When the reaction TiCpCl3(g) + 15/2 [AlH(CH3)2]2(g) → Al3Ti(s) + AlCp(g) + 10 Al(CH3)3(g) + AlCl3(g) + 15/2 H2(g) is calculated with r²SCAN+rVV10//rev-vdW-DF2 (remark: this method missed its lab check, putting depositions too far uphill), the electronic contribution to the reaction energy is 6.80 eV, the reaction free energy at 200 °C with each gas at 1 bar is -1.21 eV, the reaction free energy at 300 °C with each gas at 1 bar is -2.73 eV and the reaction free energy at 400 °C with each gas at 1 bar is -4.24 eV.
We ran RPBE//rev-vdW-DF2 on the reaction MoOCl4(g) + 2 CH3CH2OH(g) → Mo(s) + 2 CH3CHO(g) + 1/2 O2(g) + 4 HCl(g) (remark: this method missed its lab check, putting depositions too far uphill) and found that its electronic contribution to the reaction energy is 4.59 eV, its reaction free energy at 200 °C with each gas at 1 bar is 1.69 eV, its reaction free energy at 300 °C with each gas at 1 bar is 1.20 eV and its reaction free energy at 400 °C with each gas at 1 bar is 0.70 eV.
When the reaction Co(CH2CHCH2)(CO)3(g) + 2 SiH3CH3(g) → CoSi2(s) + 3/2 C2H4(g) + C2H2(g) + 3 CO(g) + 9/2 H2(g) is calculated with RPBE//rev-vdW-DF2 (remark: this method missed its lab check, putting depositions too far uphill), the electronic contribution to the reaction energy is 4.81 eV, the reaction free energy at 200 °C with each gas at 1 bar is -0.08 eV, the reaction free energy at 300 °C with each gas at 1 bar is -0.95 eV and the reaction free energy at 400 °C with each gas at 1 bar is -1.83 eV.
We ran optB88-vdW//rev-vdW-DF2 on Rh(s) growth from the gas-phase reactants RhH(CO)4 + 2 O2 with 4 CO2 and 1/2 H2 as gaseous by-products (remark: this method missed its lab check, putting depositions too far uphill) and found that its electronic contribution to the reaction energy is -10.42 eV, its reaction free energy at 200 °C with each gas at 1 bar is -10.76 eV, its reaction free energy at 300 °C with each gas at 1 bar is -10.85 eV and its reaction free energy at 400 °C with each gas at 1 bar is -10.94 eV.
When the reaction Pt(CH3)2(cod)(g) + SiH4(g) → PtSi(s) + 5 C2H2(g) + 6 H2(g) (cod: 1,5-cyclooctadiene) is calculated with rev-vdW-DF2 (remark: this method missed its lab check, putting depositions too far uphill), the electronic contribution to the reaction energy is 11.10 eV, the reaction free energy at 200 °C with each gas at 1 bar is 3.55 eV, the reaction free energy at 300 °C with each gas at 1 bar is 2.25 eV and the reaction free energy at 400 °C with each gas at 1 bar is 0.93 eV.
We ran rev-vdW-DF2 on the reaction Ir(C2H4)2Cp(g) + 37/4 O2(g) → Ir(s) + C2H4(g) + 7 CO2(g) + 9/2 H2O(g) (remark: this method missed its lab check, putting depositions too far uphill) and found that its electronic contribution to the reaction energy is -39.42 eV, its reaction free energy at 200 °C with each gas at 1 bar is -40.55 eV, its reaction free energy at 300 °C with each gas at 1 bar is -40.83 eV and its reaction free energy at 400 °C with each gas at 1 bar is -41.12 eV.
We ran optB88-vdW//rev-vdW-DF2 on the reaction 2 Ni(tmeda)Cl2(g) + SiHCl3(g) + 3 H2(g) → Ni2Si(s) + 2 tmeda(g) + 7 HCl(g) (tmeda: tetramethylethylenediamine) (remark: this method missed its lab check, putting depositions too far uphill) and found that its electronic contribution to the reaction energy is 2.58 eV, its reaction free energy at 200 °C with each gas at 1 bar is -0.09 eV, its reaction free energy at 300 °C with each gas at 1 bar is -0.60 eV and its reaction free energy at 400 °C with each gas at 1 bar is -1.11 eV.
When the reaction NiCp(NO)(g) + 2 SiH3Cl(g) → NiSi2(s) + 5/2 C2H2(g) + 2 H2(g) + NO(g) + 2 HCl(g) is calculated with r²SCAN+rVV10//rev-vdW-DF2 (remark: this method missed its lab check, putting depositions too far uphill), the electronic contribution to the reaction energy is 6.49 eV, the reaction free energy at 200 °C with each gas at 1 bar is 3.16 eV, the reaction free energy at 300 °C with each gas at 1 bar is 2.54 eV and the reaction free energy at 400 °C with each gas at 1 bar is 1.91 eV.
We ran r²SCAN+rVV10//rev-vdW-DF2 on the reaction Ti(N(CH3)2)4(g) + 2 Al(CH3)2Cl(g) → TiAl(s) + Al(CH3)Cl2(g) + 1/2 HN(CH3)2(g) + 7/2 CH3NCH2(g) + 3 CH4(g) (remark: this method missed its lab check, putting depositions too far uphill) and found that its electronic contribution to the reaction energy is 3.68 eV, its reaction free energy at 200 °C with each gas at 1 bar is 0.37 eV, its reaction free energy at 300 °C with each gas at 1 bar is -0.26 eV and its reaction free energy at 400 °C with each gas at 1 bar is -0.88 eV.
We ran optB88-vdW//rev-vdW-DF2 on the reaction MoH2Cp2(g) + 2 SiH4(g) → MoSi2(s) + 5 C2H2(g) + 5 H2(g) (remark: this method missed its lab check, putting depositions too far uphill) and found that its electronic contribution to the reaction energy is 8.99 eV, its reaction free energy at 200 °C with each gas at 1 bar is 3.56 eV, its reaction free energy at 300 °C with each gas at 1 bar is 2.56 eV and its reaction free energy at 400 °C with each gas at 1 bar is 1.53 eV.
We ran optB88-vdW//rev-vdW-DF2 on W(CH3)6(g) → W(s) + 6 CH3(g) (remark: this method missed its lab check, putting depositions too far uphill) and found that its electronic contribution to the reaction energy is 7.47 eV, its reaction free energy at 200 °C with each gas at 1 bar is 3.15 eV, its reaction free energy at 300 °C with each gas at 1 bar is 2.38 eV and its reaction free energy at 400 °C with each gas at 1 bar is 1.61 eV.
When the reaction TiI4(g) + 2 Si2H6(g) → TiSi2(s) + 2 SiI2(g) + 6 H2(g) is calculated with rev-vdW-DF2 (remark: this method missed its lab check, putting depositions too far uphill), the electronic contribution to the reaction energy is 2.01 eV, the reaction free energy at 200 °C with each gas at 1 bar is -0.99 eV, the reaction free energy at 300 °C with each gas at 1 bar is -1.55 eV and the reaction free energy at 400 °C with each gas at 1 bar is -2.11 eV.
We ran optB88-vdW//rev-vdW-DF2 on the reaction Ni(dmap)2(g) + 2 SiH3Cl(g) → NiSi(s) + 2 CH3N(CH3)CH2C(CH3)O(g) + SiCl2(g) + 4 H2(g) (dmap: 1-dimethylamino-2-propoxide) (remark: this method missed its lab check, putting depositions too far uphill) and found that its electronic contribution to the reaction energy is 1.41 eV, its reaction free energy at 200 °C with each gas at 1 bar is -2.04 eV, its reaction free energy at 300 °C with each gas at 1 bar is -2.66 eV and its reaction free energy at 400 °C with each gas at 1 bar is -3.28 eV.
We ran r²SCAN+rVV10//rev-vdW-DF2 on the reaction Ru(dmpd)2(g) + 3/2 (CH3)3CNH2(g) → Ru(s) + 37/4 C2H4(g) + 3/2 HCN(g) (dmpd: 2,4-dimethylpentadienyl) (remark: this method missed its lab check, putting depositions too far uphill) and found that its electronic contribution to the reaction energy is 9.56 eV, its reaction free energy at 200 °C with each gas at 1 bar is 2.15 eV, its reaction free energy at 300 °C with each gas at 1 bar is 0.78 eV and its reaction free energy at 400 °C with each gas at 1 bar is -0.58 eV.
When the reaction 5 Al(CH3CH(CH2)CH3)3(g) + 2 Co(CO)3(NO)(g) → Co2Al5(s) + 15 CH3C(CH2)CH3(g) + 6 CO(g) + 15/2 H2(g) + 2 NO(g) is calculated with RPBE//rev-vdW-DF2 (remark: this method missed its lab check, putting depositions too far uphill), the electronic contribution to the reaction energy is 10.90 eV, the reaction free energy at 200 °C with each gas at 1 bar is -7.77 eV, the reaction free energy at 300 °C with each gas at 1 bar is -11.12 eV and the reaction free energy at 400 °C with each gas at 1 bar is -14.47 eV.
We ran optB88-vdW//rev-vdW-DF2 on the reaction 74/7 Ni2Si(s) + Ni(tmeda)Cl2(g) → 5/7 Ni31Si12(s) + 1/2 Si3N4(s) + 2 C(s) + 1/2 SiCl4(g) + 4 CH4(g) (tmeda: tetramethylethylenediamine) (remark: this method missed its lab check, putting depositions too far uphill) and found that its electronic contribution to the reaction energy is -5.32 eV, its reaction free energy at 200 °C with each gas at 1 bar is -8.06 eV, its reaction free energy at 300 °C with each gas at 1 bar is -8.54 eV and its reaction free energy at 400 °C with each gas at 1 bar is -9.01 eV.